crystal, space group, case, functional, remark, result
α-quartz silica, -, "substitutional Re impurity at the Si site, total magnetization (μB): 2 for q = +1, 1 for q = 0", DD-r2SCAN, such values missed their lab check, "reorganisation energy λ for q = +1, starting at the q = 0 equilibrium geometry 1.43 eV; electron–phonon coupling strength (Huang–Rhys factor) in charge state +1, from the geometry of charge state 0 54; ħω_eff, charge state q = +1, along the +1/0 configuration coordinate 21 meV; reorganisation energy λ for q = 0, starting at the q = +1 equilibrium geometry 1.58 eV; electron–phonon coupling strength (Huang–Rhys factor) in charge state 0, from the geometry of charge state +1 46; ħω_eff, charge state q = 0, along the +1/0 configuration coordinate 29 meV"
rutile (titanium dioxide), -, substitutional Y impurity at the Ti site, HSE06, -, "r_min(Y–O), charge state q = +1 2.12 Å; magnitude of the Y displacement from its lattice site for defect charge +1 0.46 Å; r_min(Y–O), charge state q = -1 2.16 Å; magnitude of the Y displacement from its lattice site for defect charge -1 0.12 Å"
adsorbed cyclo-CH(O)CH₂CH₂CHCHCH₂CH₂CH on the (111) surface of iridium, -, -, RPBE//rev-vdW-DF2, "the same calculation in rev-vdW-DF2 missed its lab check; some starts fell apart, so it may be short-lived", "formation energy taking H₂O(g), CH₄(g) and H₂(g) as reference states 10.50 eV"
gaseous SnF3(NH2), -, name: amidotrifluorotin, r2SCAN-D4//ωB97X-D3(BJ), not checked against measurements, ionization energy without geometry relaxation 11.25 eV; ionization energy (adiabatic) 10.28 eV; vertical electron affinity (VEA) 0.74 eV; EA (adiabatic) 1.86 eV; vertical detachment energy (VDE) of the anion 3.19 eV
CH₃C(C)CH₃ adspecies on the Si termination of TaSi₂(101̄2), -, -, optB88-vdW//rev-vdW-DF2, the same calculation in rev-vdW-DF2 missed its lab check, ΔE_f [CH₄(g)/H₂(g) reference] 2.82 eV
polar orthorhombic (Pca21) ZrO2 with Ti on 6.25% of the cation sites, -, "(111) film at +3% biaxial strain, one quasi-random Zr30Ti2O64 cell, single domain, axis 1 the long one and 3 along the polarization as counted from fluorite", r2SCAN+rVV10, not checked against measurements; the polar phase is strongly distorted, elastic stiffness C11 181 GPa; elastic stiffness C22 327 GPa; elastic stiffness C33 349 GPa; elastic stiffness C23 93 GPa; elastic stiffness C13 31 GPa; elastic stiffness C12 42 GPa
titanium disilicide, Fddd, "C54 crystal, b axis shortest and c longest, [011̄](011) shear loading, all stresses but the applied shear relaxed", r²SCAN, -, strain perpendicular to the slip plane at a shear strain of 1.4% 0.0 %; strain perpendicular to the slip plane at a shear strain of 3.5% 0.0 %; strain perpendicular to the slip plane at a shear strain of 7% 0.2 %; strain perpendicular to the slip plane at a shear strain of 10.5% 0.6 %; strain perpendicular to the slip plane at a shear strain of 14% 1.2 %; strain perpendicular to the slip plane at a shear strain of 17.5% 2.0 %
gaseous SnMe3, -, name: trimethyltin, ωB97X-D3(BJ), -, distance between the central Sn atom and a coordinating C atom 2.152 Å; angle subtended at Sn by two C atoms 108 °
the gas-phase insertion MoOCl3 + SiH2 → MoO(SiH2Cl)Cl2, -, -, ωB97M-V//ωB97X-D3(BJ), this method missed its lab check on transition metals' reaction enthalpies, "enthalpy of reaction at 298 K -255.9 kJ mol⁻¹; Δ_rG(100 °C, 1 bar) -197.0 kJ mol⁻¹; Δ_rG(200 °C, 1 bar) -180.6 kJ mol⁻¹; Δ_rG(300 °C, 1 bar) -164.2 kJ mol⁻¹; Δ_rG(400 °C, 1 bar) -147.9 kJ mol⁻¹"
gaseous BMe(NMe2), -, name: (dimethylamido)(methyl)boron, binary-encounter-Bethe (BEB) theory on Hartree-Fock orbitals with an ωB97M-V threshold, not checked against measurements, total electron ionization cross section at 50 eV 12.0 Å²; total electron ionization cross section at 70 eV 12.7 Å²; total electron ionization cross section at 100 eV 12.3 Å²; total electron ionization cross section at 200 eV 9.69 Å²; total electron ionization cross section at 500 eV 5.66 Å²; total electron ionization cross section at 1000 eV 3.42 Å²
surface dissociation step Ti(NH₂)F₄* + * → Ti(NH)F₄* + H* on N/Ti-terminated TiN(100), -, -, r2SCAN+rVV10//rev-vdW-DF2, this method puts whole depositions too far uphill, Δ_rE for separately adsorbed species 0.69 eV
"polar orthorhombic (Pca21) ZrO2 with Ga on 3.12% of the cation sites, Sc on 3.12% of the cation sites and compensating vacancies on 1.56% of the O sites", -, "stress-free, one quasi-random Zr30GaScO63 cell, single domain, axis 1 the long one and 3 along the polarization as counted from fluorite", LDA, not checked against measurements, "d33 -2.8 pm/V; d31 0.5 pm/V; d32 -3.3 pm/V; d15 -1.4 pm/V; d24 11.6 pm/V; film piezoelectric modulus d33,f under substrate clamping, along c -3.81 pm/V"